| Compound | Symmetry | Case | Theory | Remark | Bond length d of the most stretched Rh–Rh pair at a tensile strain of 10% [Å] | Bond length d of the most stretched Rh–Rh pair at a tensile strain of 12.5% [Å] | Bond length d of the most stretched Rh–Rh pair at a tensile strain of 15% [Å] | Bond length d of the most stretched Rh–Rh pair at a tensile strain of 17.5% [Å] | Bond length d of the most stretched Rh–Rh pair at a tensile strain of 20% [Å] | Bond length d of the most stretched Rh–Rh pair at a tensile strain of 22.5% [Å] |
|---|---|---|---|---|---|---|---|---|---|---|
| Rh (rhodium) | Fm3̄m, #225 | uniaxial tension along [111] superimposed on a constant hydrostatic pressure of 4 GPa, other stress components relaxed, stress and strain relative to the hydrostatic state | DFT (r2SCAN) | run without spin, though a magnetic state lies lower at the highest stress; past the first instability in r2SCAN | 2.842 | 2.886 | 2.930 | 2.975 | 3.020 | 3.065 |